First-principles data

NaCl-type TlI by r2SCAN+rVV10 → ρ 6.504 g cm⁻³, nearest-neighbor distance averaged over all atoms 3.484 angstrom, length of lattice vector a 6.968 angstrom, min. NN distance for Tl 3.484 angstrom; vs observed: TlI (phase not stated): density = 7.1 g/cm³ (one of two forms listed, form not named)
B1-MoN (Fm-3m) by DFT (PBEsol) → ρ 9.257 g cm⁻³, nearest-neighbor distance averaged over all atoms 2.144 angstrom, length of lattice vector a 4.289 angstrom, mean distance d_avg of the 6 nearest atoms from the Mo site 2.144 angstrom; vs observed: MoN (B1 (rock-salt), Fm-3m): a = 4.22 Å (sputtered film, x = 1.0 in MoNx, X-ray diffraction); MoN (hexagonal): density = 9.2 g/cm³ (298 K)
ordered SnS0.5Se0.25Te0.25 (Pm) by rev-vdW-DF2 → ρ 5.607 g cm⁻³, nearest-neighbor distance averaged over all atoms 2.712 angstrom, length of lattice vector a 4.586 angstrom, cell length b 4.163 angstrom, lattice parameter c 11.56 angstrom, angle between the a and c axes of the conventional cell 90.38 deg
CuPt-ordered GaP0.5As0.5 (R3m) by DFT (PBEsol) → ρ 4.772 g cm⁻³, nearest-neighbor distance averaged over all atoms 2.379 angstrom, length of lattice vector a 3.922 angstrom, lattice parameter c 19.22 angstrom, mean distance d_avg of the 4 nearest atoms from the Ga site 2.403 angstrom
La4BiSb3 (Pm-3m), -2.25% uniaxial strain along [001] by r2SCAN meta-GGA → ρ 6.684 g cm⁻³, nearest-neighbor distance averaged over all atoms 3.219 angstrom, minimum first-shell distance around Bi 3.219 angstrom, distance from Bi to its farthest first-shell neighbor 3.302 angstrom, average strain perpendicular to the loading direction 0.262 %
CsScNb2O7 (P4/mmm) by r2SCAN meta-GGA → ρ 4.779 g cm⁻³, nearest-neighbor distance averaged over all atoms 2.085 angstrom, length of lattice vector a 3.843 angstrom, lattice parameter c 11.19 angstrom, mean distance d_avg of the 12 nearest atoms from the Sc site 2.591 angstrom
NbP (P6_3/mmc), starting prototype: wurtzite by DFT (PBEsol) → ρ 5.453 g cm⁻³, nearest-neighbor distance averaged over all atoms 2.430 angstrom, length of lattice vector a 4.208 angstrom, lattice parameter c 4.919 angstrom, min. NN distance for Nb 2.430 angstrom; vs observed: NbP (β, I41md): density = 6.54 g/cm³ (X-ray)
SnSi2 (Fm-3m) by DFT (PBE) → ρ 4.106 g cm⁻³, nearest-neighbor distance averaged over all atoms 2.843 angstrom, length of lattice vector a 6.565 angstrom, min. NN distance for Sn 2.843 angstrom
BiTaC2 (P3m1) by PBE+D3(BJ) → ρ 10.04 g cm⁻³, nearest-neighbor distance averaged over all atoms 2.187 angstrom, length of lattice vector a 3.611 angstrom, lattice parameter c 12.13 angstrom, first-shell ⟨d⟩ at the Ta site 2.127 angstrom
rutile WO2 (P42/mnm) by DFT (PBEsol) → ρ 10.87 g cm⁻³, nearest-neighbor distance averaged over all atoms 1.967 angstrom, length of lattice vector a 4.963 angstrom, lattice parameter c 2.678 angstrom, mean distance d_avg of the 6 nearest atoms from the W site 2.017 angstrom; vs observed: WO2 (P21/c): density = 10.8 g/cm³
TiVC2 (P4/mmm) by DFT (PBE) → ρ 5.342 g cm⁻³, nearest-neighbor distance averaged over all atoms 2.113 angstrom, length of lattice vector a 3.006 angstrom, lattice parameter c 4.226 angstrom, mean distance d_avg of the 6 nearest atoms from the V site 2.121 angstrom
HfGeTiO6 (P3m1) by DFT-LDA → ρ 7.756 g cm⁻³, nearest-neighbor distance averaged over all atoms 2.015 angstrom, length of lattice vector a 3.435 angstrom, lattice parameter c 8.275 angstrom, mean distance d_avg of the 8 nearest atoms from the Ge site 2.051 angstrom